Computed values

Cu2GaScO4 (space group P-3m1, No. 164) | SevenNet-0 (machine-learned potential) | bulk modulus 136 GPa
α-titanium (space group P63/mmc, No. 194) | PBE | bulk modulus 113 GPa; vs experiment: bulk modulus 107.7 GPa (293 K)
AuCu3-type YIn3 (space group Pm-3m) | LDA | bulk modulus 69 GPa
Hg3SSeTe (space group P3m1, No. 156) | SevenNet-0 (machine-learned potential) | bulk modulus 39 GPa
SrMgO2 (space group R-3m, No. 166) | LDA | bulk modulus 125 GPa
Zr2MoSnTe8 (space group P2/m, No. 10) | MACE-MPA-0 (machine-learned potential) (remark: doubtful: it relaxed to a cell whose proportions differ from the given one's by over 8%) | bulk modulus 11 GPa
RuCoNiSi6 (space group Imm2) | PET-OMat-S (machine-learned potential) | bulk modulus 163 GPa
Fe5Mn4Pt (space group P4/mmm, No. 123) | PET-OMat-S (machine-learned potential) | bulk modulus 171 GPa